## Ir1 La1 Ni1 (P-6m2)
PBEsol results
mean Fermi velocity ⟨v<sub>F</sub>⟩: 1.802 10⁵ m/s
G<sub>Hill</sub>: 42.62 GPa
Hill Young's modulus E<sub>H</sub>: 114.8 GPa
elastic stiffness c11: 232.1 GPa
elastic stiffness c12: 146.5 GPa
elastic stiffness c13: 68.93 GPa